formula & case & theory & remark & core-level W 4f7/2 binding energy (from the Fermi level, calibrated to one measured line) [eV] & core-level W 4f7/2 binding-energy shift (relative to the substrate's own line) [eV] \\
\hline
uncovered (110) face of tungsten & surface W atom (bonded to 10 W, and to Si of the adsorbate; level with the adsorbate-free surface's top heavy atom) beside reacted SiHCl3 (split into Cl2HSi (on W) and Cl (on W)), coverage 0.88 per nm² & PBEsol ΔSCF on r2SCAN+rVV10 geometries & its lab check passed, but had no case like this; other products may be lower & 31.23 & -0.16 \\